First-principles data

1. Sr2IrCu3Ga4 (P-4m2): HSE06 density of states within about 0.4 eV of the Fermi energy 0.399 states/eV per atom
2. Nb₃Ru (Fm3̄m, #225), titanium atom occupying a niobium lattice site (next to 8 Nb), 1 in 24: r²SCAN density of states within about 0.4 eV of the Fermi energy 0.634 states/eV per atom
3. TiNbC (R3m, #160): PBEsol density of states within about 0.4 eV of the Fermi energy 0.723 states/eV per atom
4. TaWV₂S₈ (Pmm2, #25), neutral antisite tantalum on the vanadium sublattice (site 2 of 2), 24-atom cell: r2SCAN+rVV10 density of states within about 0.4 eV of the Fermi energy 0.278 states/eV per atom, electron spin polarization in an energy window around EF -24.09 %, total spin moment per cell 5.046 μB, maximum site-projected spin moment 1.361 μB
5. YMnGe (Pnma), neutral Mn vacancy, 24-atom cell: r²SCAN density of states within about 0.4 eV of the Fermi energy 0.548 states/eV per atom, electron spin polarization in an energy window around EF -10.94 %, total spin moment per cell 3.524 μB, maximum site-projected spin moment 3.953 μB
6. Sc₂Rh₄Pt₂B (I4/mmm, #139), neutral platinum monovacancy, 36-atom cell: r²SCAN density of states within about 0.4 eV of the Fermi energy 0.651 states/eV per atom
7. B2 MoW (Pm-3m): r²SCAN density of states within about 0.4 eV of the Fermi energy 0.482 states/eV per atom
8. Sc2InN (Cmcm), neutral Sc vacancy (4-fold site), 32-atom cell: r²SCAN density of states within about 0.4 eV of the Fermi energy 0.491 states/eV per atom
9. Pd2Si (P31m), Pt substituting for Pd (4-fold site), 1 in 18: HSE06 density of states within about 0.4 eV of the Fermi energy 0.173 states/eV per atom
10. Ti₅In₃ (P6₃/mcm, #193), gallium atom occupying an indium lattice site, 1 in 12: rMS-RPBEl density of states within about 0.4 eV of the Fermi energy 1.116 states/eV per atom
11. MgWPt₂ (P4/mmm, #123), neutral platinum monovacancy, 32-atom cell: PBEsol density of states within about 0.4 eV of the Fermi energy 0.488 states/eV per atom
12. Hf4ZnInN2 (P-6m2), neutral Hf-on-Zn antisite, 32-atom cell: LDA density of states within about 0.4 eV of the Fermi energy 0.458 states/eV per atom
13. GeSbTe3, sheet: MS0 density of states within about 0.4 eV of the Fermi energy 0.501 states/eV per atom
14. Ca₃Cu₂Zn₂Sb₄ (P3̄m1, #164): PBEsol density of states within about 0.4 eV of the Fermi energy 0.112 states/eV per atom
15. Cu₃Ag₃Sn₂ (Pmm2, #25): optB88-vdW density of states within about 0.4 eV of the Fermi energy 0.263 states/eV per atom
16. TaRuGe (P6̄m2, #187), neutral tantalum monovacancy, 36-atom cell: v2-sregTM density of states within about 0.4 eV of the Fermi energy 0.598 states/eV per atom